With r2SCAN+rVV10, we obtain for an AlInSeTe2 monolayer of the α-In2Se3 structure type, stacked Te-Al-Se-In-Te upward from the bottom (coherent P reversal, clamped lattice, initial state: fourfold metal bottom, sixfold top, s = path length in all-atom coordinates, polar form = fourfold metal below) (remark: not checked against measurements) an energy change from the starting configuration at s = 4.61 Å of 298.0 meV per 5-atom cell.